Simulation summary

Q: What does r²SCAN+rVV10 give for CdMgSe2 in P3m1?
A: The nearest neighbours (Cd–Se) is 2.55 Å and the nearest neighbours (Mg–Se) is 2.59 Å.

Q: What does DFT-r2SCAN give for Cd4Cu7As in Pnnm?
A: The nearest neighbours (Cu–As) is 2.45 Å, the nearest neighbours (Cu–Cu) is 2.47 Å and the nearest neighbours (Cu–Cd) is 2.76 Å.

Q: What does DFT-r2SCAN give for In3PdBa3 in C2/m?
A: The nearest neighbours (Pd–In) is 2.78 Å, the nearest neighbours (In–In) is 3.18 Å, the nearest neighbours (Ba–Pd) is 3.42 Å and the nearest neighbours (Ba–In) is 3.55 Å.

Q: What does r²SCAN+rVV10 give for C25H28N2O12S2 in P1?
A: The nearest neighbours (H–O) is 1.01 Å, the nearest neighbours (H–N) is 1.03 Å, the nearest neighbours (C–H) is 1.08 Å, the nearest neighbours (C–O) is 1.23 Å, the nearest neighbours (C–C) is 1.34 Å and the nearest neighbours (O–S) is 1.44 Å.

Task: estimate the r²SCAN+rVV10 result for Nb2PS10 in P2_12_12.
Answer: nearest neighbours (P–S) 2.01 Å, nearest neighbours (S–S) 2.03 Å and nearest neighbours (Nb–S) 2.48 Å

Q: What does r²SCAN+rVV10 give for CeLiCsS3 in P2_1/m?
A: The nearest neighbours (Li–S) is 2.42 Å, the nearest neighbours (Ce–S) is 2.63 Å and the nearest neighbours (Cs–S) is 3.56 Å.

Q: What does DFT-r2SCAN give for Bi2HoO4I in P4/mmm?
A: The nearest neighbours (Bi–O) is 2.24 Å, the nearest neighbours (Ho–O) is 2.38 Å and the nearest neighbours (Bi–I) is 3.64 Å.

Q: What does DFT-r2SCAN give for Y3Rh8Pt in R-3m?
A: The nearest neighbours (Rh–Rh) is 2.60 Å, the nearest neighbours (Rh–Pt) is 2.69 Å and the nearest neighbours (Y–Rh) is 3.00 Å.